With a mean-field microkinetic model on rev-vdW-DF2 (worse than guessing on published processes), we obtain for thermal ALD of Al3Sc on Al/Sc-terminated Al3Sc(111) from Sc(Me-amd)Cp2, then Al(CH3)3 (doses: 10 Pa for 2 s then 100 Pa for 10 s, with 5 s purges, Me-amd: N,N'-dimethylacetamidinate) (remark: this model missed its lab check; the model has no sink for the precursor's carbon, so any that stays limits growth; no growth of Al3Sc, with solid ScN favoured; that may be false, as this functional puts deposition too far uphill) a net Al loading per cycle at T = 100 °C of 0.00 atoms/nm² and a net Sc loading per cycle at T = 100 °C of 0.00 atoms/nm².
Calculations on a neutral Sb atom interacting with a neutral Os atom in vacuum (lowest-energy electronic solution found, vs. two non-interacting atoms) with scalar-relativistic CCSD(T) (remark: not checked against measurements) yield an E_int at R = 0.45 Å of 5848.7 eV and an E_int at R = 1 Å of 304.9 eV.
Calculations on a Ga atom (bonded to 5 O; 3.24 Å from the defect) at an O vacancy (charge 0; the missing O was bonded to 3 In and 1 Ga; nearest metals In at 1.5 Å, Ga at 1.8 Å, In at 2.6 Å, In at 2.7 Å and Ga at 3.2 Å) in amorphous InGaZnO4 with a low mass density of 5.53 g cm⁻³ with HSE06 on r2SCAN geometries (remark: such values missed their lab check; a learned potential made the glass; includes a lasting rearrangement of the glass) yield a ⁷¹Ga quadrupole coupling C_Q (eQV_zz/h) of 13.7 MHz.
With PBEsol on rescaled r2SCAN geometries, we obtain for a self-supporting film (orientation (100), thickness 1.2 nm) of Al (#225) ([011] transport, 6 ML slab, 300 K) (remark: not checked against measurements) a ballistic conductance divided by width (G_b/W) of 22.3 G₀/nm, a Sharvin conductance per unit area of 1.43 ×10¹⁵ S/m², a bulk-normalized ballistic conductance per area of 0.983 and a (σ/τ)/(σ/τ)_bulk at equal constant τ of 0.911.